Computed values

According to r2SCAN, Ti$_3$V$_4$Mo$_2$ (space group C2/m) has a V$_{zz}$ at the Mo nucleus of -2.54 ×10²¹ V/m², an EFG asymmetry parameter η at the Mo site of 0.91, a magnitude of the Mo quadrupole coupling constant of 1.35 MHz and a highest nuclear quadrupole resonance frequency of molybdenum of 0.362 MHz.

At the r2SCAN level, Cu$_2$SiSe$_2$S (space group Cmc2$_1$) shows a V$_{zz}$ at the Cu nucleus of 1.50 ×10²¹ V/m², an EFG asymmetry parameter η at the Cu site of 0.54, a magnitude of the Cu quadrupole coupling constant of 7.97 MHz, a highest nuclear quadrupole resonance frequency of copper of 4.18 MHz, a V$_{zz}$ at the Si nucleus of -3.23 ×10²¹ V/m² and an EFG asymmetry parameter η at the Si site of 0.72.

At the r2SCAN level, Ta$_4$Ni$_2$C (space group Fd-3m) shows a V$_{zz}$ at the Ni nucleus of -4.68 ×10²¹ V/m², an EFG asymmetry parameter η at the Ni site of 0.00, a magnitude of the Ni quadrupole coupling constant of 18.3 MHz, a highest nuclear quadrupole resonance frequency of nickel of 9.17 MHz, a V$_{zz}$ at the C nucleus of -0.11 ×10²¹ V/m² and an EFG asymmetry parameter η at the C site of 0.00.

According to r2SCAN, Mg$_4$Rh$_2$Ag (space group R-3m) has a V$_{zz}$ at the Ag nucleus of 1.69 ×10²¹ V/m² and an EFG asymmetry parameter η at the Ag site of 0.00.

At the r2SCAN+rVV10 level, Rb$_2$TlInCl$_6$ (space group P2$_1$/c) shows a V$_{zz}$ at the In nucleus of 1.29 ×10²¹ V/m², an EFG asymmetry parameter η at the In site of 0.59, a magnitude of the In quadrupole coupling constant of 24.1 MHz and a highest nuclear quadrupole resonance frequency of indium of 3.90 MHz.

At the r2SCAN level, Sr$_2$Au$_3$Zn (space group Fmmm) shows a V$_{zz}$ at the Zn nucleus of 8.62 ×10²¹ V/m², an EFG asymmetry parameter η at the Zn site of 0.00, a magnitude of the Zn quadrupole coupling constant of 25.4 MHz and a highest nuclear quadrupole resonance frequency of zinc of 7.63 MHz.

At the r2SCAN level, SrCuSn$_4$ (space group P2$_1$/m) shows a V$_{zz}$ at the Sr nucleus of 2.43 ×10²¹ V/m², an EFG asymmetry parameter η at the Sr site of 0.16, a magnitude of the Sr quadrupole coupling constant of 17.9 MHz, a highest nuclear quadrupole resonance frequency of strontium of 2.98 MHz, a V$_{zz}$ at the Cu nucleus of 0.47 ×10²¹ V/m² and an EFG asymmetry parameter η at the Cu site of 0.87.

At the r2SCAN level, Sr$_2$NiAs$_3$ (space group Fmmm) shows a V$_{zz}$ at the Ni nucleus of 4.41 ×10²¹ V/m², an EFG asymmetry parameter η at the Ni site of 0.42, a magnitude of the Ni quadrupole coupling constant of 17.3 MHz and a highest nuclear quadrupole resonance frequency of nickel of 8.89 MHz.

At the r2SCAN level, AcMgIO$_6$ (space group P312) shows a V$_{zz}$ at the I nucleus of 0.40 ×10²¹ V/m², an EFG asymmetry parameter η at the I site of 0.00, a magnitude of the I quadrupole coupling constant of 6.59 MHz, a highest nuclear quadrupole resonance frequency of iodine of 1.98 MHz, a V$_{zz}$ at the O nucleus of 14.1 ×10²¹ V/m² and an EFG asymmetry parameter η at the O site of 0.08.

According to r2SCAN+rVV10, La3AsS5Br2 (space group Cc) has a V$_{zz}$ at the As nucleus of -16.9 ×10²¹ V/m², an EFG asymmetry parameter η at the As site of 0.11, a magnitude of the As quadrupole coupling constant of 127 MHz and a highest nuclear quadrupole resonance frequency of arsenic of 63.6 MHz.

At the r2SCAN level, Co1 Fe1 Ge4 (space group I4/mcm, tetragonal) shows a V$_{zz}$ at the Fe nucleus of 2.28 ×10²¹ V/m², an EFG asymmetry parameter η at the Fe site of 0.00, a V$_{zz}$ at the Co nucleus of -2.23 ×10²¹ V/m², an EFG asymmetry parameter η at the Co site of 0.00, a magnitude of the Co quadrupole coupling constant of 22.6 MHz and a highest nuclear quadrupole resonance frequency of cobalt of 4.85 MHz.

At the r2SCAN level, BaPd$_6$In$_4$ (space group P-6m2) shows a V$_{zz}$ at the Ba nucleus of -2.82 ×10²¹ V/m², an EFG asymmetry parameter η at the Ba site of 0.00, a magnitude of the Ba quadrupole coupling constant of 16.1 MHz and a highest nuclear quadrupole resonance frequency of barium of 8.04 MHz.

At the r2SCAN+U level, SrNi$_2$TeO$_6$ (space group R3) shows a V$_{zz}$ at the Sr nucleus of 9.51 ×10²¹ V/m², an EFG asymmetry parameter η at the Sr site of 0.00, a magnitude of the Sr quadrupole coupling constant of 70.2 MHz, a highest nuclear quadrupole resonance frequency of strontium of 11.7 MHz, a V$_{zz}$ at the Te nucleus of -0.38 ×10²¹ V/m² and an EFG asymmetry parameter η at the Te site of 0.10.

At the r2SCAN level, Cd$_3$GeO$_5$ (space group P4/nmm) shows a V$_{zz}$ at the Ge nucleus of -3.61 ×10²¹ V/m², an EFG asymmetry parameter η at the Ge site of 0.00, a magnitude of the Ge quadrupole coupling constant of 17.1 MHz and a highest nuclear quadrupole resonance frequency of germanium of 2.85 MHz.

According to r2SCAN, Sr$_2$RhAgC (space group P4/mmm) has a V$_{zz}$ at the Sr nucleus of -12.7 ×10²¹ V/m², an EFG asymmetry parameter η at the Sr site of 0.15, a magnitude of the Sr quadrupole coupling constant of 93.3 MHz, a highest nuclear quadrupole resonance frequency of strontium of 15.5 MHz, a V$_{zz}$ at the Rh nucleus of -26.2 ×10²¹ V/m² and an EFG asymmetry parameter η at the Rh site of 0.00.

At the r2SCAN level, CaAgPdF$_6$ (space group C2/c) shows a V$_{zz}$ at the Ag nucleus of -5.57 ×10²¹ V/m², an EFG asymmetry parameter η at the Ag site of 0.11, a V$_{zz}$ at the Ca nucleus of 3.04 ×10²¹ V/m², an EFG asymmetry parameter η at the Ca site of 0.25, a magnitude of the Ca quadrupole coupling constant of 3.00 MHz and a highest nuclear quadrupole resonance frequency of calcium of 0.639 MHz.

According to r2SCAN+U+rVV10, NaCu$_2$TeCl$_8$ (space group P-1) has a V$_{zz}$ at the Na nucleus of -0.65 ×10²¹ V/m², an EFG asymmetry parameter η at the Na site of 0.67, a magnitude of the Na quadrupole coupling constant of 1.63 MHz, a highest nuclear quadrupole resonance frequency of sodium of 0.871 MHz, a V$_{zz}$ at the Cu nucleus of -8.03 ×10²¹ V/m² and an EFG asymmetry parameter η at the Cu site of 0.45.

At the r2SCAN+rVV10 level, Y$_8$CP$_3$Te$_4$ (space group R-3m) shows a V$_{zz}$ at the C nucleus of 0.11 ×10²¹ V/m², an EFG asymmetry parameter η at the C site of 0.00, a V$_{zz}$ at the P nucleus of -0.47 ×10²¹ V/m² and an EFG asymmetry parameter η at the P site of 0.05.

At the r2SCAN level, PuNi (space group Cmcm) shows a V$_{zz}$ at the Ni nucleus of 3.80 ×10²¹ V/m², an EFG asymmetry parameter η at the Ni site of 0.76, a magnitude of the Ni quadrupole coupling constant of 14.9 MHz and a highest nuclear quadrupole resonance frequency of nickel of 8.14 MHz.

According to r2SCAN, NaBaYWO$_6$ (space group F-43m) has a V$_{zz}$ at the Na nucleus of 0.00 ×10²¹ V/m², a V$_{zz}$ at the Ba nucleus of 0.00 ×10²¹ V/m², a V$_{zz}$ at the Y nucleus of 0.00 ×10²¹ V/m², a V$_{zz}$ at the W nucleus of 0.00 ×10²¹ V/m², a V$_{zz}$ at the O nucleus of -0.85 ×10²¹ V/m² and an EFG asymmetry parameter η at the O site of 0.33.

According to r2SCAN+rVV10, C$_{12}$H$_{13}$CuN$_3$O$_8$ (space group P-1) has a V$_{zz}$ at the Cu nucleus of -14.1 ×10²¹ V/m², an EFG asymmetry parameter η at the Cu site of 0.13, a magnitude of the Cu quadrupole coupling constant of 74.9 MHz and a highest nuclear quadrupole resonance frequency of copper of 37.6 MHz.

At the r2SCAN level, Ra$_3$Ta$_2$O$_8$ (space group R-3m) shows a V$_{zz}$ at the Ta nucleus of -1.77 ×10²¹ V/m², an EFG asymmetry parameter η at the Ta site of 0.00, a magnitude of the Ta quadrupole coupling constant of 135 MHz and a highest nuclear quadrupole resonance frequency of tantalum of 29.0 MHz.

According to r2SCAN, CaLu2S4 (space group Pnma) has a V$_{zz}$ at the Ca nucleus of -0.69 ×10²¹ V/m², an EFG asymmetry parameter η at the Ca site of 0.67, a magnitude of the Ca quadrupole coupling constant of 0.682 MHz and a highest nuclear quadrupole resonance frequency of calcium of 0.139 MHz.

According to r2SCAN, CaFeB$_{14}$ (space group Imma) has a V$_{zz}$ at the Ca nucleus of 3.37 ×10²¹ V/m², an EFG asymmetry parameter η at the Ca site of 0.42, a magnitude of the Ca quadrupole coupling constant of 3.32 MHz, a highest nuclear quadrupole resonance frequency of calcium of 0.699 MHz, a V$_{zz}$ at the Fe nucleus of 4.36 ×10²¹ V/m² and an EFG asymmetry parameter η at the Fe site of 0.60.